First-principles data

| compound | space group | system | method | avg. Bader charge (2 O sites, 3.5 Å from defect center) [e] | Bader atomic charge at a single O site (distance to defect centre: 3.6 Å) [e] | avg. Bader charge (2 O sites, 3.9 Å from defect center) [e] | Bader atomic charge at a single O site (distance to defect centre: 4.2 Å) [e] | Bader atomic charge at a single O site (distance to defect centre: 4.3 Å) [e] | Bader atomic charge at a single Si site (distance to defect centre: 4.7 Å) [e] |
|---|---|---|---|---|---|---|---|---|---|
| alpha-quartz SiO2 | P3221 | Al on Si's site next to C on O's site, charge +3 | r2SCAN meta-GGA | -1.62 | -1.57 | -1.60 | -1.65 | -1.60 | 3.21 |